First-principles data

GaMg2CuS4 in #121 by hybrid DFT (HSE06) -> aa component of the lattice thermal conductivity tensor at 300 K (phonon Boltzmann equation, DFT-HSE06) 5.88 W/m-K, lattice thermal conductivity along the b axis at 300 K from the Boltzmann transport equation with HSE06 5.88 W/m-K, HSE06 κph(300 K) along the crystallographic c axis from the Peierls–Boltzmann equation 5.40 W/m-K, HSE06 BTE mean free path Λ50 at 50% thermal conductivity accumulation at 300 K 101.0 nm, average isotopically pure lattice thermal conductivity at 300 K (BTE, HSE06) 5.78 W/m-K, relative contribution of four-phonon processes to the scattering of heat-carrying modes at 300 K, from the Boltzmann transport equation with HSE06 13.8 %
Zn3Au2Y in #191, (21-30) slab by DFT (r2SCAN) -> γ_surf 1.2 J/m2